Calculated properties

Formula  Case  Method  Remark  Isotropic ¹⁴N hyperfine coupling a [MHz]  Axial ¹⁴N hyperfine coupling b (A∥ = a + 2b) [MHz]  Quadrupole coupling eQVzz/h of ¹⁴N [MHz]  Net spin on the atom (in its Voronoi cell) [electrons]
β-silicon nitride  Al_Si-V_N pair, charge +1, spin 1/2, on the N site with 3 Si at a mean 1.73 Å, about Cs symmetry, nucleus: N with 3 Si at 1.69 to 1.76 Å, 1.69 Å from the atom with the most spin, mean of 2 alike, the lower in isotropic coupling's size of 2 such  PBEsol on HSE06 geometries  this charge is never the stable one  4.44  1.41  -2.12  0.027